First-principles data

| Compound | Space group | Theory | Result |
|---|---|---|---|
| C54 niobium disilicide | - | r2SCAN+rVV10 | net spin moment 0.0 μB per atom |
| Ba3Hg4Te (barium mercury telluride) | R-3m | r²SCAN | computed band gap 0.0 eV |